Calculated properties

## amorphous phase of Si4O5N2, one Xe atom, static, min.-energy site, 1 cell, d(center–nearest atom) = 3.16 Å in pristine glass, min. contact d(Xe···O) = 3.22 Å
r²SCAN+rVV10 results
remark: a learned potential made the glass
highest harmonic vibrational wavenumber of the guest in the rigid glass: 90 cm^-1
2nd highest harmonic eigenfrequency of the guest with the glass immobilised: 50 cm^-1
guest harm. vib. freq. (3rd highest, glass fixed): 40 cm^-1